Computed values

We ran r²SCAN on Ru (Fm-3m) (under a constant hydrostatic pressure of 8 GPa, in shear on (111) along [11-2], other stresses relaxed, stress and strain counted from the hydrostatic state) (remark: not checked against measurements; approximate; only a few wavevectors were tested) and found that its true stress at the first instability (by a soft phonon) is 16.0 GPa and its engineering shear strain at the first instability is 10.1 %. We ran r²SCAN on ScN (#225) (in shear on (001) along [110], other stresses relaxed) (remark: not checked against measurements; approximate; only a few wavevectors were tested) and found that its true stress at the first instability (by a soft phonon) is 27.2 GPa and its engineering shear strain at the first instability is 18.6 %. We ran PBEsol on Co (#194) (in tension along [2-1-13], other stresses relaxed) (remark: not checked against measurements; approximate; only a few wavevectors were tested) and found that its true stress at the first instability (an elastic one) is 18.2 GPa and its engineering tensile strain at the first instability is 7.9 %.